First-principles data

bare monoclinic ZrO2(-111), F atom (bonded to Zr of the surface) of reacted ClF3 (split into ClF (on O and Zr) and 2 × F (on Zr)), coverage 0.75 per nm²
functional: r2SCAN+rVV10
remark: other products may be lower
adsorbate–surface F–Zr bond length: 1.95 Å
z − z(top heavy atom of the adsorbate-free surface): 1.1 Å